Simulation summary

Within PBEsol, ordered Ta0.125Nb0.875P [P2/m, #10] is found to have a formation energy of -0.67 eV/atom. Within r2SCAN, NaBiHf2O6 [P4mm] is found to have a formation energy of -2.91 eV/atom. Within PBEsol, wurtzite MgSe [P63mc, #186] is found to have a formation energy of -1.22 eV/atom. Experiment gives MgSe (NaCl type (B1), Fm-3m) a formation enthalpy of -272 kJ/mol (298 K). Within PBEsol, Cd2SiMoO7 [Cm, #8] is found to have a formation energy of -1.94 eV/atom. Within PBEsol, KCrCl3 [Pm-3m] is found to have a formation energy of -1.39 eV/atom. In the lab, KCrCl3 (phase not stated) shows a formation enthalpy of -203.7 kcal/mol. IrCo6 [Cmcm, #63] was studied in PBEsol, where its formation energy equals 0.29 eV/atom. Within PBE, HfZrC2 [P4/mmm] is found to have a formation energy of -0.97 eV/atom. Within PET-OMat-S (machine-learned potential), ordered Cd0.5Mg0.5Se [P3m1, #156] is found to have a formation energy of -0.94 eV/atom. zircon-type ZrSiO4 was studied in PBE, where its formation energy equals -3.09 eV/atom. Experimentally, it has a formation enthalpy of -2035.5 kJ/mol (zircon, 298 K, drop solution calorimetry). Sr5Mo5Si6 [Cm, #8] was studied in PBEsol, where its formation energy equals 0.05 eV/atom. Within PBE, GdFeO3-type BiNiO3 (remark: doubtful: it includes the strain energy of another functional's geometry) is found to have a formation energy of -1.00 eV/atom. Within PBEsol, ordered Si0.5Sn0.5 [P63mc, #186] is found to have a formation energy of 0.15 eV/atom. Y2HfTiO7 [Cm] was studied in MACE-MPA-0 (machine-learned potential), where its formation energy equals -3.51 eV/atom. Within LDA, ZrSe2 [Fm-3m, #225] (remark: doubtful: it includes the strain energy of another functional's geometry) is found to have a formation energy of -1.07 eV/atom. YAu4Al8 [I4/mmm, #139] was studied in PBEsol (remark: doubtful: it includes the strain energy of another functional's geometry), where its formation energy equals -0.37 eV/atom. HfTiCoSi2 [I-4m2, #119] was studied in PET-OMat-S (machine-learned potential), where its formation energy equals -0.59 eV/atom. Within r2SCAN+D3(BJ)-ATM, WMoS2Se2 [P-6m2] is found to have a formation energy of -0.86 eV/atom. Ruddlesden-Popper Ba3Zr2S7 [I4/mmm, #139] was studied in PBEsol, where its formation energy equals -1.92 eV/atom. Within MACE-MPA-0 (machine-learned potential), PbTe [P63/mmc, #194] is found to have a formation energy of -0.34 eV/atom. Experimentally, PbTe (Fm-3m) has a formation enthalpy of -70.7 kJ/mol, or -0.366 eV/atom (298 K). Within PBEsol, TaNbSe5 [Pm, #6] (remark: doubtful: it includes the strain energy of another functional's geometry) is found to have a formation energy of -0.37 eV/atom. LuScAl2O6 [Imm2] was studied in LDA (remark: doubtful: it includes the strain energy of another functional's geometry), where its formation energy equals -3.60 eV/atom. Within PBE+D3(BJ), ordered NbS1.5Te0.5 [Imm2, #44] is found to have a formation energy of -0.98 eV/atom. Within PBE, Nb2O5 [Pmmn, #59] (remark: doubtful: it includes the strain energy of another functional's geometry) is found to have a formation energy of -2.71 eV/atom. Experimentally, Nb2O5 (phase not stated) has a formation enthalpy of -455.2 kcal/mol (298 K, combustion calorimetry). K2ZrMoO6 [P4/mmm, #123] was studied in PBE, where its formation energy equals -2.36 eV/atom. Within r2SCAN+SOC, ordered Si0.5Ge0.5 [I-4m2, #119] (remark: doubtful: it includes the strain energy of another functional's geometry) is found to have a formation energy of 0.45 eV/atom. Pb3ZrTi2O9 [P4mm, #99] was studied in PBEsol, where its formation energy equals -2.41 eV/atom. Within PBEsol, HfNb2WN4 [Pmm2, #25] is found to have a formation energy of -1.23 eV/atom. Within PBEsol, TiSi3O8 [C2] is found to have a formation energy of -2.81 eV/atom. Ca2Ge [P63/mmc] was studied in PBE (remark: doubtful: it includes the strain energy of another functional's geometry), where its formation energy equals -0.56 eV/atom. Within PBE, WMoO6 [P4/mmm] (remark: doubtful: it includes the strain energy of another functional's geometry) is found to have a formation energy of -2.04 eV/atom. C7Si [P3m1, #156] was studied in SCAN (remark: doubtful: it includes the strain energy of another functional's geometry), where its formation energy equals 0.35 eV/atom. Cs2PbGeCl6 [Fm-3m, #225] was studied in PBEsol, where its formation energy equals -1.48 eV/atom.